DFT results

InGaZnO4 in a low-density amorphous state at 4.75 g/cm³, O atom (bonded to 3 In and 1 Zn; 3.99 Å from the defect) at interstitial H (charge -1; as a hydroxyl; nearest metals In at 2.6 Å, Zn at 2.7 Å, In at 2.7 Å, Ga at 3.0 Å and Ga at 3.1 Å) / LAK on r²SCAN geometries (remark: such values missed their lab check; a learned potential made the glass; metals trap two of the electrons, and in HSE06 such forms are almost never as stable as charge +1) / ¹⁷O quadrupole coupling C_Q (eQV_zz/h) 2.75 MHz
amorphous Si3N4 with 4.3 NH2 and 4.3 NH per nm², reaction N-H* + MoO2Cl2 → N-MoO2Cl* + HCl at a full inhibitor layer of pinacolborane (bound by HBpin + H* → BC6H12O2* + H2; 1.7 per nm²), 1.16 nm² cell / rev-vdW-DF2//r²SCAN+rVV10 (remark: not checked against measurements; its edge-sharing tetrahedra may be unusually reactive; one patch of a glass that a learned potential made; the slab has a lower form) / ΔE, separated reactants → separated products 0.25 eV
Ni_5 supported on the 0.25 ML (2×2) phase of hcp-bound O on Ru(0001), no reaction with the surface / RPBE (remark: the same calculation in r2SCAN+rVV10 missed its lab check; rests on an intact structure that is metastable against reacting with the surface) / energy of the heaped or upright form less the flat-lying form 0.63 eV
(101)-oriented α-cristobalite SiO2 with surface concentrations of 2.4 × 10¹⁴ OSi(CH3)3/cm² and 2.4 × 10¹⁴ OH/cm², C atom (in C5H10O2; bonded to 3 H and C; one of 3 alike) of reacted tBuCOOH (turned into C6H13O2 (with CH3 from the slab, on Si)), adsorbate coverage of 0.61 per nm² / HSE06 ΔSCF on r²SCAN+rVV10 geometries (remark: not checked against measurements; one of several forms of this termination; other products may be lower) / core-level C 1s binding-energy shift (relative to C bonded to 3 H and C in gaseous tBuCOOH) -0.85 eV
rhombohedral Sn4P3 [R-3m, rhombohedral], at the r2SCAN equilibrium geometry / r²SCAN + Boltzmann transport with a constant mean free path (remark: not checked against measurements) / orbital MR (B ⊥ I, Bλ = 100 T nm, three-axis average) 4.5 % / orbital MR (B ⊥ I, Bλ = 1000 T nm, three-axis average) 87 % / orbital LMR at B × MFP = 100 T nm (mean of three axes) 2.2 % / orbital LMR at B × MFP = 1000 T nm (mean of three axes) 42 %
a free-standing (001) film of 2 cation layers cut from monoclinic (P21/c) Hf0.5Zr0.5O2, Hf and Zr in alternate planes, with 2 H2O taken up on each face per 27 Å² cell / r²SCAN on r²SCAN+rVV10 geometries (remark: the same calculation in r2SCAN+rVV10 missed its lab check) / surface energy per unit area (mean of both faces, relative to the crystal and free H2O at 0 K) -0.07 J/m2 / reaction energy per H2O taken up by the bare film (negative if exothermic) -1.636 eV
Cl substituting for Si at the Σ9 (221)[1-10] symmetric tilt grain boundary in fluorite CoSi2, substitutional at a Si site 2.8 Å from the GB plane, one solute per 1.27 nm² / r²SCAN (remark: not checked against measurements) / segregation energy E_seg (zero: solute substituting in bulk CoSi2, negative: bound) -0.30 eV
one Li atom on suspended single-layer h-BN with a double vacancy / HSE06+rVV10 on r²SCAN+rVV10 geometries (remark: the same calculation in r2SCAN+rVV10 missed its lab check) / Eb at the lowest-energy site, relative to the free atom (positive = bound) 4.70 eV / energy at the penetration transition state, referenced to the free atom -4.21 eV / energy at the most stable site relative to an adatom on the pristine sheet -4.56 eV / energy difference between the penetration transition state and an adatom on the pristine sheet, positive if the transition state is higher -4.07 eV
tetragonal BaTiO3, Ti-site Na / r²SCAN with HSE06 band edges + a polaron self-interaction correction (remark: the perfect host is probably unstable at 0 K; the host's gap is unsure; the carriers probably lie mostly on the host's atoms) / E(2−/3−) - E_VBM 0.42 eV / E_CBM - E(2−/3−) 2.88 eV
bare Mo(110), reaction EtOH → C2H5O* + H* (by C-H scission; EtOH = ethanol), 1.12 nm² cell, gas at 10 Pa / transition-state theory on rev-vdW-DF2//r²SCAN+rVV10 (remark: this method missed its lab check on sticking probabilities; with estimated vibrations) / log10(k/s⁻¹) from the adsorbed state at 250 °C 8.2
amorphous In2O3 (a-In2O3), In atom (bonded to 6 O; 3.49 Å from the defect) at an O vacancy holding two H (charge 0; as two H on metals; the missing O was bonded to 4 In; nearest metals In at 2.0 Å, In at 2.2 Å, In at 2.3 Å, In at 2.6 Å and In at 3.7 Å) / LAK on r²SCAN geometries (remark: such values missed their lab check, which had only other elements; a learned potential made the glass) / ¹¹⁵In C_Q -179 MHz
Li in place of Al at the 180° domain wall on (10-10) in wurtzite AlN, the zigzag inversion boundary IDB*, charge -2, one defect per 93 Å² of wall, wall moving held flat / r²SCAN+rVV10 (remark: not checked against measurements; the path didn't fully converge; uncorrected for its images' field, which can attract the wall) / Eb (wall step through the defect, easier direction) 2.350 eV / Eb (wall step through the defect, harder direction) 2.809 eV / highest overall energy barrier for domain-wall motion past the defect in the easier direction 3.389 eV / Ea for domain-wall motion past the defect (overall, hard direction) 3.460 eV
3C-SiC (F-43m) with Al on 0.926% of the C sites (4.5×10²⁰ cm⁻³), periodic array of neutral dopants, at the undoped r2SCAN lattice, no spin-orbit coupling / TASK on r²SCAN geometries (remark: not checked against measurements) / band velocity relative to the undoped band's (corrected for the array's band folding, valence band, at the level that one hole per dopant would reach) 0.96 / Bloch spectral weight retained by the unfolded valence band at the level corresponding to one hole per dopant 82 % / share of the band on Al (valence band, at the level that one hole per dopant would reach) 0.2 % / share of the band on the replaced atom before doping (valence band, at the level that one hole per dopant would reach) 0.7 %
gas-phase dissociation GeH2(NCMe) → GeH2 + MeCN, NCMe: acetonitrile / B2GP-PLYP-D3(BJ)//ωB97X-D3(BJ) (remark: not checked against measurements) / D_0 0.71 eV
monoclinic HfO2, complex formed by O-site C and Hf-site Sr, charge +4, at a 3-fold site of O, C1 symmetry, local vibrational mode: the 3rd highest of 4, mostly of atoms other than the defect's C / HSE06 at r²SCAN's lattice (remark: its lab check passed, but had no case like this) / wave number within the harmonic approximation 1122 1/cm
zircon-type HfSiO4, Cl interstitial / r²SCAN with HSE06 band edges (remark: a lower state may be missing; the guest may have taken a host atom's site; the host's gap may be too narrow; the carriers probably lie mostly on the host's atoms) / E(1−/3−) - E_VBM 5.89 eV / E_CBM - E(1−/3−) 1.36 eV
Si(111) slab whose topmost Si atoms each carry one H, reaction Si-H* + Si2Cl6 → Si-Si(SiCl3)Cl2* + HCl (ligand exchange on a hydrogen-ended surface; SiCl3 = trichlorosilyl), calculated in a cell of 1.15 square nanometers / transition-state theory on r²SCAN+rVV10 (remark: not checked against measurements) / log10 of the rate constant (s⁻¹) for reaction from the adsorbed state at 300 °C -8.3 / log10 of the rate constant (s⁻¹) for reaction from the adsorbed state at 400 °C -5.2
near-interface Ge dangling bond backed by three O, GeO2 on Ge(001), 3.7 Å into the amorphous GeO2 from interface 2, total charge 0, reaction: Ge-H + H2O → Ge-OH + H2 / r²SCAN (remark: one path at one site in one model; the products have a lower arrangement; not checked against measurements) / backward barrier 1.62 eV / energy difference between final and initial states, E_f − Ei 0.59 eV
two-atom system of uncharged Sb and Lu in free space, lowest-energy spin-unrestricted solution found / scalar-relativistic LDA (remark: unlike r2SCAN's) / net number of unpaired electrons at 1.3 Å 0.00 / net number of unpaired electrons at 1.4 Å 0.00
two-atom system of uncharged N and Ta in free space, pair energy minus the sum of the isolated-atom energies, lowest state found / scalar-relativistic PBE0 (remark: not checked against measurements) / interaction energy at a separation of 0.2 Å 8081.7 eV / interaction energy at a separation of 0.25 Å 4924.2 eV / interaction energy at a separation of 0.3 Å 3202.7 eV / interaction energy at a separation of 0.35 Å 2150.4 eV / interaction energy at a separation of 0.4 Å 1480.9 eV / interaction energy at a separation of 0.45 Å 1048.5 eV
amorphous In-Ga oxide (In:Ga = 3:1), O atom (bonded to 2 In and 2 Ga at 1.84 to 2.41 Å), defect-free, quenched sample 4 / LAK on r²SCAN geometries (remark: such values missed their lab check; a learned potential made the glass) / ¹⁷O quadrupole coupling C_Q (eQV_zz/h) -3.23 MHz
rutile TiO2, (110) film clamped to the lattice of IrO2, space group Cmm2, the ideal rutile cell's axes a ≤ b, single domain at 0 K and fixed strain / LDA (remark: the same calculation in r2SCAN+rVV10 missed its lab check; the cell is polar, so this may be a frozen ferroelectric's response; undoped rutile TiO2 comes out much too soft) / average static dielectric constant 69.4 / static k value in the film thickness direction 85.9 / static k-value in the a direction 79.9 / static dielectric constant along b 79.9 / c-axis static dielectric constant 48.5
cuprite Cu2O, Cu-site Ta, using elemental reference phases for the atomic chemical potentials / HSE06 (remark: a hybrid suits this metal reservoir poorly; not checked against measurements) / E_form (EF at midgap) 1.30 eV / most stable charge state with the Fermi level at midgap 1 e / formation energy E_f of the defect with charge +3 for a Fermi level at the top of the valence band -0.21 eV / formation energy E_f of the defect with charge +1 for a Fermi level at the top of the valence band 0.29 eV / formation energy E_f of the defect with charge 0 for a Fermi level at the top of the valence band 1.49 eV / formation energy E_f of the defect with charge -1 for a Fermi level at the top of the valence band 2.92 eV
formation of [BOF2(OH)]²⁻(aq) and H⁺(aq) from [BF2(OH)2]⁻(aq) / ωB97M-V/SMD//B3LYP-D4 with 12 explicit outer waters (remark: this method missed its lab check; the method's mean absolute error on like measurements is 1.6 log units) / dissociation constant (pKa, 25 °C) 17.2 / standard Gibbs free energy of reaction at 25 °C 98.3 kJ/mol
Hf0.5Zr0.5O2/SiO2 (IL)/Si(001), mean line of the regular Si atoms inside the amorphous SiO2 on the channel's lower face in a stack / HSE06 ΔSCF (remark: one small model of the interface; the frozen core made Si's shifts 12% too large in test molecules; includes this model's interface dipole) / ΔBE(Si 2p) vs. the mean in the Si interior 3.92 eV
two-atom system of uncharged He and Ru in free space, lowest-energy spin-unrestricted solution found / scalar-relativistic r²SCAN / expectation value of S² at a separation of 0.07 Å 0.00 / expectation value of S² at a separation of 0.1 Å 0.00 / expectation value of S² at a separation of 0.125 Å 2.00 / expectation value of S² at a separation of 0.15 Å 2.00 / expectation value of S² at a separation of 0.2 Å 0.52 / expectation value of S² at a separation of 0.25 Å 2.00
Pca2_1 ZrO2 (111) slab in vacuum (3 cation layers), spontaneous polarization along c, positive termination gains 1 F⁻ and negative termination has 1 O swapped for F, both per 46 Å² / r²SCAN+rVV10 (remark: not checked against measurements; the k-mesh can miss a band edge) / ionization potential of the positively poled surface 7.32 eV / ionization energy (IE) at the face with negative polarization charge 7.00 eV / EA (positive polar face) 3.09 eV / electron affinity of the negative polar surface 2.77 eV / calculated energy gap (counting any surface states) 4.23 eV
two-atom system of uncharged Cd and Sn in free space, pair energy minus the sum of the isolated-atom energies, lowest state found / scalar-relativistic ωB97M-V (remark: not checked against measurements) / interaction energy at a separation of 0.8 Å 673.4 eV / interaction energy at a separation of 0.9 Å 425.3 eV / interaction energy at a separation of 1 Å 276.8 eV / interaction energy at a separation of 1.1 Å 182.0 eV / interaction energy at a separation of 1.2 Å 117.7 eV / interaction energy at a separation of 1.3 Å 76.14 eV
gaseous Sn(nBu)Cl2, name: butyldichlorotin / binary-encounter-Bethe (BEB) theory on Hartree-Fock orbitals with an ωB97M-V threshold (remark: not checked against measurements) / maximum total electron-impact ionization cross section 20.3 Å² / incident electron energy at maximum ionization cross section 70 eV
amorphous ternary oxide containing indium and zinc in a mole ratio of 1 to 2, O atom (bonded to 1 In and 3 Zn; 3.94 Å from the defect) at interstitial H (charge -1; as a hydroxyl; nearest metals Zn at 2.5 Å, Zn at 2.5 Å, Zn at 2.6 Å, Zn at 2.6 Å and In at 2.7 Å) / r²SCAN (remark: not checked against measurements; a learned potential made the glass; it may ionize in a larger cell; metals trap two of the electrons, and in HSE06 such forms are almost never as stable as charge +1; without the cell's charged background, about 0.2 eV higher per unit of positive charge; with the core hole its sign may differ) / initial-state O 1s core-level shift (CLS) from the mean O binding energy in the defect-free film 0.18 eV / O 1s binding energy shift in the initial-state approximation, relative to the same atom without the defect -0.18 eV
amorphous phase of In-Ga-Zn-O with 1:2:1 cation stoichiometry, In atom (bonded to 5 O at 2.07 to 2.19 Å), no defects, quench #2 / r²SCAN with semicore states (remark: such values missed their lab check, which had only other elements; a learned potential made the glass) / ¹¹⁵In C_Q -239 MHz
GaN, N-site Ge, total magnetic moment 1 μB for q = +4 and 2 μB for q = +3, metastable configuration at q = +4 / HISS (remark: it has rearranged away from the named sites; one charge is never the lowest (negative U); the same atoms are lower as another defect; the spin is unsure) / mass-weighted displacement ΔQ between charge states +4 and +3 7.14 amu^½ Å / maximum displacement of any atom between the q = +4 and q = +3 geometries 0.72 Å